1. tetragonal CsRh₄Zn₂P₂ [P4/mmm, #123], compare: mixture: BEEF-vdW formation energy in BEEF-vdW -0.558 eV per atom, spread of the formation energy over BEEF-vdW's ensemble 0.055 eV per atom, spread of the energy above the mixture of its competing phases 16 meV per atom, share of the ensemble in which it lies below the mixture of its competing phases 3 %
2. tetragonal NbF₄ [I4/mmm, #139], compare: mixture: BEEF-vdW formation energy in BEEF-vdW -3.068 eV per atom, spread of the formation energy over BEEF-vdW's ensemble 0.249 eV per atom, spread of the energy above the mixture of its competing phases 45 meV per atom, share of the ensemble in which it lies below the mixture of its competing phases 22 %